DFT results

Q: What does r2SCAN+D3(BJ)+SOC give for a neutral bismuth monovacancy (V_Bi) in Ag₃GaBi₃S₈ (space group R3̄m, no. 166) (30-atom simulation cell)?
A: The density of states within about 0.4 eV of the Fermi level is 0.469 states/eV per atom.

Task: estimate the r2SCAN result for a Ru₃CuAl₂(112̄0) slab (space group P3̄m1, no. 164) (6.3 Å thick film).
Answer: calculated band gap 0.00 eV

Q: What does MACE-MPA-0 (machine-learned potential) give for an Au₂Cu(010) slab (space group Pnma, no. 62) (4.0 Å thick film)?
A: The surface energy is 0.93 J/m2.

Task: estimate the HSE06 result for substitutional cadmium on the indium site (Cd_In) (site 1 of 2) in ordered In₀.₅Al₀.₅N (space group Pmm2, no. 25) (1 in every 12 substituted).
Answer: calculated widest gap near the Fermi level 1.022 eV, calculated gap between filled and empty levels 0.465 eV, net spin moment of the cell 1 μB and largest spin moment on one atom 0.334 μB
In experiments on In0.5Al0.5N (alloy, wurtzite, P63mc), the optical gap is 2.56 eV (film, sputtered on sapphire, degenerate n-type 10^20-10^21 cm-3, Burstein-Moss shifted).

Q: What does sX-LDA give for the (100) surface of CsBr2 (space group I4/mmm) (12.2 Å film)?
A: The electron affinity is 3.69 eV.

Task: estimate the r2SCAN result for a Ba₂Mg₃Pt₂(110) slab (space group C2/m, no. 12) (8.0 Å thick film).
Answer: surface energy 0.76 J/m2

Q: What does PBEsol give for the (001) surface of YScPd (space group Pnma) (12.5 Å film)?
A: The surface energy is 1.30 J/m2.

Task: estimate the r2SCAN result for As substituting for P (8-fold site) in Sc3P2 (space group Pnma) (6.25% As).
Answer: lattice constant a 6.959 Å, lattice constant b 3.782 Å, lattice constant c 14.44 Å, mean distance from the doped site to its 8 nearest neighbours 2.804 Å and change in volume per atom 0.519 %